Within hybrid DFT (HSE06), B on Si's site next to C on O's site in alpha-quartz SiO2 (P3221) (charge 0, spin 1/2, about C1 symmetry, nucleus: O with 1 B at 1.35 Å and 1 Si at 1.61 Å, 2.46 Å from the atom with the most spin) is found to have a principal ¹⁷O hyperfine value (smallest in size) of -19.2 MHz, a principal ¹⁷O hyperfine value (middle in size) of -19.9 MHz, a principal ¹⁷O hyperfine value (largest in size) of -26.2 MHz and a core-polarization part of the isotropic ¹⁷O hyperfine coupling of 1.31 MHz.

C_i in monoclinic hafnia (charge +3, spin 1/2, about C1 symmetry, nucleus: O with 1 C at 1.39 Å and 3 Hf at 2.24 to 2.30 Å, 1.39 Å from the atom with the most spin) was studied in hybrid DFT (HSE06) (remark: this charge is never the stable one), where its principal ¹⁷O hyperfine value (smallest in size) equals -9.02 MHz, its principal ¹⁷O hyperfine value (middle in size) equals -10.3 MHz, its principal ¹⁷O hyperfine value (largest in size) equals -50.1 MHz and its core-polarization part of the isotropic ¹⁷O hyperfine coupling equals 9.21 MHz.

Within hybrid DFT (HSE06), Cu on Al's site in alpha-Al2O3 (R-3c) (charge 0, spin 1, about C3 symmetry, nucleus: O with 3 Al at 1.86 to 1.97 Å and 1 Cu at 2.00 Å, 2.0 Å from the atom with the most spin, mean of 3 alike) is found to have a principal ¹⁷O hyperfine value (smallest in size) of -11.4 MHz, a principal ¹⁷O hyperfine value (middle in size) of -11.5 MHz, a principal ¹⁷O hyperfine value (largest in size) of -51.9 MHz and a core-polarization part of the isotropic ¹⁷O hyperfine coupling of 10.5 MHz.